compound & space group & method & rigidity modulus [GPa] & tensile modulus [GPa] & Poisson's ratio (μ) & mass per unit volume [g/cc] & bulk modulus [GPa] & AU \\
\hline
C28H24CoN18 & P-1 & r²SCAN+rVV10 & 5.7 & 15.4 & 0.35 & 1.60 & 15.1 & 6.5 \\
RhPdZn6 & P4/mmm & DFT (r2SCAN) & 42.5 & 116 & 0.36 & 9.14 & 140 & 2.8 \\
Ta3Sb & Pm-3n & DFT (r2SCAN) & 91.7 & 238 & 0.30 & 15.1 & 199 & 0.64 \\
LuSb2O4Cl & P4/mmm & DFT (r2SCAN) & 48.9 & 124 & 0.26 & 7.01 & 77.5 & 1.9 \\